Computed values

According to r2SCAN-D4//ωB97X-D3(BJ), dissociative ionization of gas-phase RuI2(CO)2 by electron impact to give RuI(CO)2⁺ + I + 2e⁻ (remark: not checked against measurements) has a thermochemical reaction threshold ΔE(0 K) of 10.63 eV.

According to PBE0-D3(BJ)//ωB97X-D3(BJ), the gas-phase ion-pair formation e⁻ + In(MeCp)Me2 → InMe2⁺ + MeCp⁻ + e⁻ (remark: not checked against measurements) has a thermochemical reaction threshold ΔE(0 K) of 6.69 eV.

According to CCSD(T)//ωB97X-D3(BJ), the gas-phase ion-pair formation e⁻ + SH(NEtMe) → SH⁻ + NEtMe⁺ (rearranged) + e⁻ (remark: not checked against measurements) has a thermochemical reaction threshold ΔE(0 K) of 5.47 eV.

According to CCSD(T)//ωB97X-D3(BJ), the gas-phase reaction e + RuO2F → RuO2 + F⁺ + 2e (remark: not checked against measurements; some of this molecule's thresholds have a large triples correction) has a thermochemical reaction threshold ΔE(0 K) of 21.46 eV.